DFT results

Crystal	Space group	System	Functional	Remark	Result	experimental value
SrPbZrTiO6	Pm	-	r2SCAN	-	calculated electronic band gap 3.11 eV	-
rhombohedral BaTiO₃	-	zirconium substitutional on titanium, (0001)-oriented, in-plane biaxial strain of +1%, 1 of 7 sites doped	PBE	doubtful: it includes the strain energy of another functional's geometry	ΔE_sub -0.62 eV	-
hexagonal WVO₄	P-6m2	arsenic substitutional on oxygen (next to 3 W), site fraction 1/16	PBE+D3(BJ)	-	a 2.813 Å; lattice parameter c 10.20 Å; average nearest-neighbor distance at the 3-coordinate dopant site 2.562 Å; change in cell volume per atom 5.850 %	-
brucite H₂MgO₂	P-3m1	atomically thin sheet, 2-layer stack	r2SCAN+rVV10	-	calculated electronic band gap 4.11 eV	-
tetragonal Al₃As₂Sb	I-4m2	neutral aluminum-on-antimony antisite, pure-element reservoirs, 30-atom supercell	LDA	doubtful: it includes the strain energy of another functional's geometry	defect formation enthalpy ΔHf 2.68 eV	-
WMo3Se4S2Te2	Pm	-	PBE+D3(BJ)	-	orientationally averaged effective hole mass (harmonic average) 1.460 mₑ; mixing enthalpy with respect to Pm WMo₃Se₆Te₂ and Pm WMo₃S₆Te₂ 0.329 meV/atom	-
4H-ZnS	P6₃mc	neutral sulfur vacancy (site 1 of 2), Zn-rich limit, 32-atom supercell	PBEsol	-	defect formation enthalpy ΔHf 2.10 eV	-
Ti2TaAl5	P4/mmm	neutral Al-on-Ta antisite, 32-atom cell, from the pure elements	PBEsol	-	defect formation enthalpy ΔHf -0.05 eV	-
monoclinic Pd₂Au₃Cu₂Si₃	P2/m	-	PBEsol	-	electronic DOS in a window of about ±0.4 eV centered on the Fermi energy 0.336 states/eV per atom	-
TaNbVN3	R3	Hf substituting for Ta, 1 in 4	PBE	doubtful	electronic DOS in a window of about ±0.4 eV centered on the Fermi energy 0.235 states/eV per atom	-
dhcp Al (0001) surface	-	4.7 Å slab	PBEsol+D3(BJ)	-	calculated electronic band gap 0.00 eV	bulk Al (phase not stated): band gap 0 eV (a metal, no gap)
trigonal HfMoCN (11-20) surface	P3m1	8.9 Å slab	PBEsol	-	surface energy σ 2.93 J/m²	-